{"compound": "Fr₂SCl₆", "space_group": "Fm3̄m", "method": "r2SCAN+rVV10 shifted to the HSE06 gap", "static refractive index n(0)": 2.10, "electronic dielectric constant": 4.40, "refractive index n (λ = 589 nm)": 2.25, "Abbe value": 8.3, "lowest photon energy with direct absorption coefficient α_dir ≥ 1 μm⁻¹ [eV]": 3.21, "theoretical absorption onset relative to the band gap [eV]": 0.18}